Simulation summary

According to r2SCAN, $\mathrm{Rh_{Mg}}$ in ringwoodite (Mg$_2$O$_4$Si) (1 in 8) has a substitutional energy of 5.9 eV.
According to MACE-MPA-0+D3(BJ) (machine-learned potential), $\mathrm{Br_{S}}$ (site 1 of 3) in trigonal HfPt$_2$S$_3$Se$_3$ (P3m1) (1 in 12) has a substitutional energy of 0.5 eV.
According to HSE06, $\mathrm{Sn_{Al}}$ (site 1 of 2) in orthorhombic Al$_4$Ga$_3$P$_7$ (Imm2) (1 in 8) (remark: doubtful: it includes the strain energy of another functional's geometry) has a substitutional energy of 2.6 eV.
According to PET-MAD-S 1.6 (machine-learned potential), N substituting for C in Zr3AlC2 MAX phase (P63/mmc) (1 in 16) has a substitutional energy of -2.0 eV.
According to HSE06, V substituting for Sr in tetragonal SrTiO3 (I4/mcm) (1 in 8) (remark: doubtful: it includes the strain energy of another functional's geometry) has a substitutional energy of 4.1 eV.
At the vdW-DF2 level, N substituting for S (next to 2 S) in KTlS3 (Cc) (1 in 18) (remark: doubtful: it includes the strain energy of another functional's geometry) shows a substitutional energy of 2.1 eV.
According to optB88-vdW, $\mathrm{Se_{Sb}}$ in tellurantimony (Sb$_2$Te$_3$) (1 in 14) (remark: doubtful: it includes the strain energy of another functional's geometry) has a substitutional energy of 1.2 eV.
According to r2SCAN+rVV10, $\mathrm{Mn_{Cr}}$ (6-fold site) in triclinic AgCr$_3$O$_8$ (P$\bar{1}$) (1 in 9) has a substitutional energy of 1.0 eV.
According to BLYP+D3, Rb substituting for Ba in BaZnP2O7 (P-1) (1 in 4) (remark: doubtful: it includes the strain energy of another functional's geometry) has a substitutional energy of 5.0 eV.
According to HSE06, $\mathrm{Cs_{Rb}}$ in orthorhombic H$_3$O$_2$Rb (Cmc2$_1$) (1 in 6) has a substitutional energy of 0.1 eV.
According to HSE06, Al substituting for Cd (site 5 of 5) in Cd5Zn2Se3Te4 (P1) (1 in 10) has a substitutional energy of 0.9 eV.
At the r2SCAN+D3(BJ)+SOC level, Au substituting for Ag in Sc4Ag2CuAl (R-3m) (1 in 8) (remark: doubtful: it includes the strain energy of another functional's geometry) shows a substitutional energy of -1.3 eV.
According to PET-OMat-S (machine-learned potential), $\mathrm{Si_{Al}}$ (next to 2 As and 2 P) in tetragonal Al$_4$As$_5$Ga$_3$P$_2$ (I$\bar{4}$m2) (1 in 8) has a substitutional energy of 1.4 eV.
At the r2SCAN level, $\mathrm{Hf_{Ti}}$ in monoclinic Bi$_4$Ti (C2/c) (1 in 6) (remark: doubtful: it includes the strain energy of another functional's geometry) shows a substitutional energy of 0.2 eV.
According to PBEsol, $\mathrm{Ge_{Al}}$ in orthorhombic Al$_2$S$_4$Sr (Cccm) (1 in 12) has a substitutional energy of 2.9 eV.
According to AM05, $\mathrm{Ge_{Al}}$ in tetragonal Al$_4$Pt$_4$Sr$_3$ (I$\bar{4}$2m) (1 in 12) (remark: doubtful: it includes the strain energy of another functional's geometry) has a substitutional energy of 0.1 eV.